willemite-II Si3N4 [I-43d], biaxial ε∥ = -3%, (110) plane / PBEsol / ε(0): 9.7 [experiment: unstrained Si3N4 (amorphous): static permittivity 7.5 (298 K)]
hexagonal Mg4PBr5 [P-62m] / PBE / ε(0): 12.2
wurtzite CuCl [P6_3mc] / PBE (remark: doubtful) / ε(0): 9.0 [experiment: CuCl (F-43m): static permittivity 9.8 (298 K, at 1 kHz)]
B3 AlP / PBE / ε(0): 10.4 [experiment: static permittivity 9.8 (zincblende, 298 K)]
orthorhombic ZrO2 [Pca2_1], biaxial ε∥ = +3%, (100) plane / PBE / ε(0): 36.3 [experiment: unstrained ZrO2 (phase not stated): static permittivity 25]
hexagonal LiO, biaxial ε∥ = +1.5%, (0001) plane / PBEsol / ε(0): 9.7
trigonal CdMgSSe [P3m1], biaxial ε∥ = +1.5%, (0001) plane / PBE / ε(0): 8.9
zinc-blende ZnSe / PBE+D3(BJ) / ε(0): 10.1 [experiment: static permittivity 9.2 (300 K)]